| Compound | System | Functional | Remark | C 1s core ionization energy (relative to the vacuum level of the surface with no adsorbate, calibrated using one experimental peak) [eV] |
|---|---|---|---|---|
| hydroxylated m-HfO<sub>2</sub>(-111) with terminal and bridging OH coverages of 2.3 and 2.3 nm⁻² | C atom (in C8H18HfO2; bonded to O and 3 C; one of 2 alike) of the adsorbed product of the step O-H* + O-Hf(OtBu)3* → (O)2Hf(OtBu)2* + tBuOH (earlier: Hf(OtBu)4 binds at O-H and loses OtBu as tBuOH), coverage 0.76 per nm² | HSE06 ΔSCF on r2SCAN+rVV10 geometries | its lab check passed, but had no case like this; the product may have lower forms | 291.45 |
| α-cristobalite SiO2(101) with 4.9 single silanols per nm² | C atom (in C5H12CuNO; bonded to 2 H, N and C) of the adsorbed product of the step O-H* + Cu(dmap)2 → O-Cu(dmap)* + Hdmap (dmap = 1-dimethylamino-2-propoxo), coverage 0.61 per nm² | r2SCAN ΔSCF on r2SCAN+rVV10 geometries | its lab check passed, but had no case like this; the product may have lower forms | 291.96 |